DFT results

Task: estimate the GGA-PBEsol result for Be1 Mg1 S6 Zn4 [Cm, No. 8] (+1% uniaxial deformation along [100]).
Answer: calculated smallest valence-to-conduction band gap at the same k-point 2.610 eV

Task: estimate the GGA-PBEsol result for Sr2C3 [Pnnm] (remark: doubtful).
Answer: harmonic mean of the directional hole effective masses 1.510 mₑ

Task: estimate the GGA-PBEsol result for HfPtGe [Pnma].
Answer: atomic volume 16.5 A^3/atom

Task: estimate the MACE-MPA-0 (machine-learned potential) result for Au1 Pd3 Sb6 Sn2 [R-3, No. 148].
Answer: C44 19.39 GPa, VRH Poisson's ratio 0.383, isotropic aggregate VP 3.393 km s⁻¹, polycrystalline transverse sound velocity 1.479 km s⁻¹ and elastic Debye temperature θD 171.7 K